DFT results

Q: What does MACE-MPA-0+D3(BJ) (machine-learned potential) give for La5YO9 (P3m1, trigonal) (biaxial ε_∥ = +1.2%, (0001) plane)?
A: The volume per atom is 16 Å³/atom.

Task: estimate the PBE+U result for CdCrV3O10 (C2/m, monoclinic).
Answer: volume per atom 15 Å³/atom